{"compound": "NaOH", "space_group": "Pbcm", "method": "HSE06", "theoretical bandgap [eV]": 5.39}
{"compound": "ZrO₂", "space_group": "P6̄2m", "method": "r²SCAN", "theoretical bandgap [eV]": 2.29, "lab value": "ZrO2 (phase not stated): band gap 5.8 eV"}
{"compound": "rhombohedral ZrPbO₃", "space_group": "R3c", "method": "r²SCAN", "theoretical bandgap [eV]": 3.53}
{"compound": "CaSrSi₂F₁₂", "space_group": "P4̄2m", "method": "HSE06", "theoretical bandgap [eV]": 9.84}
{"compound": "Nb₃Tl₂Br₉", "space_group": "C2/m", "method": "HSEsol", "theoretical bandgap [eV]": 1.52}
{"compound": "VAlO₄", "space_group": "P2/c", "method": "DD-r2SCANH", "theoretical bandgap [eV]": 3.02}
{"compound": "InWBa₃P₄", "space_group": "C2/c", "method": "r²SCAN", "theoretical bandgap [eV]": 0.00}
{"compound": "Mn2HgSn", "space_group": "C2/m", "method": "HSE06", "theoretical bandgap [eV]": 0.00}
{"compound": "LaCo2AlO5", "space_group": "Cc", "method": "r2SCAN+U", "theoretical bandgap [eV]": 2.91}
{"compound": "ZnI₂", "space_group": "P4̄m2", "method": "r²SCAN", "theoretical bandgap [eV]": 2.90, "lab value": "ZnI2 (I41/acd): band gap 4.75 eV"}
{"compound": "GaFeCu₂Te₄", "space_group": "P4̄m2", "method": "r2SCAN+rVV10", "theoretical bandgap [eV]": 0.49}
{"compound": "SrZrNSF", "space_group": "P4/nmm", "method": "HSE06", "theoretical bandgap [eV]": 2.46}
{"compound": "Cu₄GeO₄", "space_group": "C2/m", "method": "r²SCAN", "theoretical bandgap [eV]": 0.00}
{"compound": "CHBNF₃", "space_group": "Pnma", "method": "HSE06+D3", "theoretical bandgap [eV]": 9.15}
{"compound": "VRuAl₂O₆", "space_group": "P1", "method": "r2SCAN+U", "theoretical bandgap [eV]": 0.46}
{"compound": "GeReSeS₂", "space_group": "P2₁/c", "method": "HSE06", "theoretical bandgap [eV]": 0.92}